DFT results

Task: estimate the r2SCAN meta-GGA result for PdPtCo2Ge2 (space group P4mm).
Answer: electronic density of states near the Fermi level (within about 0.4 eV) 0.601 states/eV per atom, spin polarisation near the Fermi level -68.22 % and largest atomic spin magnetic moment 1.109 Bohr magnetons

Q: What does HSE06 hybrid DFT give for TaW3S3Se5 (space group Cm)?
A: The electronic density of states near the Fermi level (within about 0.4 eV) is 0.231 states/eV per atom.

Q: What does AM05 give for a neutral vacant Co site in Al6CuCo (space group Pmmm, No. 47) (32 atoms per supercell)?
A: The electronic density of states near the Fermi level (within about 0.4 eV) is 0.428 states/eV per atom.

Task: estimate the MS-B86bl result for a neutral vacant Si site in PdTi2Si2 (space group P4/mbm, No. 127) (30 atoms per supercell).
Answer: electronic density of states near the Fermi level (within about 0.4 eV) 0.628 states/eV per atom

Task: estimate the HSE06 hybrid DFT result for Ga3Nb3Ti7Sb3 (space group P-62m, No. 189) (remark: doubtful: the average over energy may be far from the value at the Fermi level itself, and can even change the other way).
Answer: electronic density of states near the Fermi level (within about 0.4 eV) 0.586 states/eV per atom

Task: estimate the DFT (PBEsol) result for a Mg dopant on a Bi site in anti-ThCr2Si2-type BiLa2O2 (with 20% magnesium).
Answer: electronic density of states near the Fermi level (within about 0.4 eV) 0.222 states/eV per atom

Q: What does rev-vdW-DF2 give for AlTa2Zr3C2 (space group P3m1, No. 156)?
A: The electronic density of states near the Fermi level (within about 0.4 eV) is 0.638 states/eV per atom.

Q: What does DFT (PBEsol) give for a Li dopant on a Pd site (next to 4 Ag, 2 La and 6 Pd) in Ag2Pd5La (space group C2/m, No. 12) (site fraction 1/20)?
A: The electronic density of states near the Fermi level (within about 0.4 eV) is 0.293 states/eV per atom.

Q: What does TM give for HfMoSn3Se10 (space group Cm)?
A: The electronic density of states near the Fermi level (within about 0.4 eV) is 0.335 states/eV per atom.

Q: What does HSE06 hybrid DFT give for a Zn dopant on a Zr site in Zr2Si (space group I4/mcm, No. 140) (site fraction 1/16)?
A: The electronic density of states near the Fermi level (within about 0.4 eV) is 0.475 states/eV per atom.

Task: estimate the r2SCAN+D3(BJ) result for neutral Ga on the Te site (next to 1 Ga and 5 In) in Ga3In5Te8 (space group I4/mmm, No. 139) (32 atoms per supercell).
Answer: electronic density of states near the Fermi level (within about 0.4 eV) 0.361 states/eV per atom

Task: estimate the DFT (PBEsol) result for a S dopant on an I site (5-fold site) in Ba4PoI4 (space group C2/m, No. 12) (site fraction 1/12).
Answer: electronic density of states near the Fermi level (within about 0.4 eV) 0.435 states/eV per atom

Q: What does DFT (PBEsol) give for Hf substituting for Nb (6-fold site) in Nb3Si2 (space group P4/mbm) (1 in 18)?
A: The electronic density of states near the Fermi level (within about 0.4 eV) is 0.575 states/eV per atom.

Q: What does DFT (PBEsol) give for a Cl dopant on an O site (site 1 of 2) in Ni4CaO8 (space group R-3m, No. 166) (site fraction 1/16) (remark: doubtful: the moment doesn't fit the electron count, so bands are partly filled on this k-mesh)?
A: The electronic density of states near the Fermi level (within about 0.4 eV) is 0.502 states/eV per atom, the spin polarisation near the Fermi level is 46.69 %, the total spin magnetic moment of the cell is 4.874 Bohr magnetons and the largest atomic spin magnetic moment is 1.245 Bohr magnetons.

Task: estimate the r2SCAN meta-GGA result for Pt substituting for Fe (next to 3 Fe and 5 Si) in Fe11Si5 (space group Pm-3m) (1 in 22).
Answer: electronic density of states near the Fermi level (within about 0.4 eV) 0.693 states/eV per atom, spin polarisation near the Fermi level -33.16 %, total spin magnetic moment of the cell 41.66 Bohr magnetons and largest atomic spin magnetic moment 2.784 Bohr magnetons

Task: estimate the DFT (PBEsol) result for Si7C4Ge3 (space group P1, No. 1).
Answer: electronic density of states near the Fermi level (within about 0.4 eV) 0.149 states/eV per atom